Computed values

At the SevenNet-0 (machine-learned potential) level, LaMn2GeSi (No. 107) shows a shear modulus (VRH average) of 35.01 GPa, an aggregate Young's modulus Y (VRH) of 93.48 GPa, an elastic stiffness coefficient c11 of 132.7 GPa, an elastic stiffness coefficient c12 of 88.12 GPa, an elastic stiffness coefficient c13 of 74.08 GPa and an elastic stiffness coefficient c33 of 118.1 GPa. According to SevenNet-l3i5 (machine-learned potential), CuPdSn8 intermetallic (No. 21) has a shear modulus (VRH average) of 8.44 GPa, an aggregate Young's modulus Y (VRH) of 23.99 GPa, a νH of 0.421, a polycrystalline longitudinal elastic wave velocity vl of 2.864 km s⁻¹, a polycrystalline transverse sound velocity of 1.060 km s⁻¹ and a Debye temperature ΘD from the average sound velocity of 122.9 K. According to MACE-MPA-0 (machine-learned potential), TiVMoRu intermetallic (No. 216) has a shear modulus (VRH average) of 91.69 GPa, an aggregate Young's modulus Y (VRH) of 243.4 GPa, an elastic stiffness coefficient c11 of 435.1 GPa, an elastic stiffness coefficient c12 of 134.4 GPa, an elastic stiffness coefficient c44 of 65.10 GPa and a νH of 0.327. At the PET-MAD-S 1.6 (machine-learned potential) level, V2Pd intermetallic (No. 69) (remark: doubtful: it relaxed to a cell whose proportions differ from the given one's by over 8%) shows a shear modulus (VRH average) of 50.56 GPa, an aggregate Young's modulus Y (VRH) of 138.4 GPa, a νH of 0.369, a polycrystalline longitudinal elastic wave velocity vl of 5.381 km s⁻¹, a polycrystalline transverse sound velocity of 2.454 km s⁻¹ and a Debye temperature ΘD from the average sound velocity of 343.9 K. At the SevenNet-0 (machine-learned potential) level, Ca4Ga2Al (R-3m) shows a shear modulus (VRH average) of 8.46 GPa, an aggregate Young's modulus Y (VRH) of 23.15 GPa, an elastic stiffness coefficient c11 of 44.54 GPa, an elastic stiffness coefficient c12 of 30.89 GPa, an elastic stiffness coefficient c13 of 17.44 GPa and an elastic stiffness coefficient c33 of 45.13 GPa. At the PET-OMat-S (machine-learned potential) level, NbIr2Cu intermetallic (No. 139) shows a shear modulus (VRH average) of 98.58 GPa, an aggregate Young's modulus Y (VRH) of 260.9 GPa, an elastic stiffness coefficient c11 of 330.6 GPa, an elastic stiffness coefficient c12 of 180.3 GPa, an elastic stiffness coefficient c13 of 214.2 GPa and an elastic stiffness coefficient c33 of 339.8 GPa. According to GFN1-xTB (tight binding), Nb8Hf intermetallic (No. 139) has a shear modulus (VRH average) of 35.35 GPa, an aggregate Young's modulus Y (VRH) of 93.78 GPa, an elastic stiffness coefficient c11 of 127.7 GPa, an elastic stiffness coefficient c12 of 71.45 GPa, an elastic stiffness coefficient c13 of 70.94 GPa and an elastic stiffness coefficient c33 of 129.2 GPa. According to PET-OMat-S (machine-learned potential), platinum lead fluoride (PtPbF6) (No. 148) has a shear modulus (VRH average) of 9.97 GPa, an aggregate Young's modulus Y (VRH) of 23.48 GPa, an elastic stiffness coefficient c11 of 23.53 GPa, an elastic stiffness coefficient c12 of -2.68 GPa, an elastic stiffness coefficient c13 of 13.06 GPa and an elastic stiffness coefficient c33 of 33.87 GPa.